{"compound": "As2GeTe4", "space_group": "R-3m, rhombohedral", "system": "-1% biaxial strain in the (0001) plane", "method": "rev-vdW-DF2", "volume [Å³/atom]": 28}